Calculated properties

Formula  Symmetry  Functional  E<sub>f</sub> [eV/atom]
CuZn2GaTe4  I-42m  DFT-r2SCAN  -0.5
cubic BaVO<sub>3</sub>  -  r2SCAN+rVV10  -3.0
Na2ZnH4  Pmn21  DFT-r2SCAN  -0.2
K2CrBr4  Cmce  r2SCAN+rVV10  -1.5
RhSb2  P21/c  DFT-PBE  -0.4
λ-SmBO<sub>3</sub>  -  DFT-PBE  -3.0
hexagonal U<sub>3</sub>CuSb<sub>5</sub>  #193  r2SCAN+rVV10  -0.4
tetragonal LaBi<sub>2</sub>O<sub>4</sub>I  #123  HSE06+D3  -2.0
rhombohedral LiEuF<sub>3</sub>  #167  DFT-r2SCAN  -3.7
tetragonal TiSi<sub>2</sub>O<sub>6</sub>  #122  DFT-r2SCAN  -3.0
orthorhombic CaB<sub>2</sub>C<sub>6</sub>  #38  DFT-r2SCAN  -0.2
trigonal Re<sub>2</sub>TcC  #164  DFT-PBE  0.0